Computed values

r2SCAN molecular dynamics gives a recoiling N atom in BN (hexagonal BN structure, bonded to 3 B, 192-atom cell at 0 K, at r2SCAN+rVV10's lattice, kicked along [0.76 -1 0.24 -0.22], 24° from pointing at a bonded neighbour, on a line that passes 0.6 Å from the B atom 1.3 Å ahead) (remark: not checked against measurements; from the kinematics of one head-on collision with a free atom) a lowest H ion impact energy that can deliver the threshold recoil for any residual damage of 124 eV, a lowest He ion impact energy that can deliver the threshold recoil for any residual damage of 45.0 eV, a lowest B ion impact energy that can deliver the threshold recoil for any residual damage of 31.6 eV, a lowest F ion impact energy that can deliver the threshold recoil for any residual damage of 31.8 eV, a lowest Ar ion impact energy that can deliver the threshold recoil for any residual damage of 40.5 eV and a lowest As ion impact energy that can deliver the threshold recoil for any residual damage of 58.6 eV.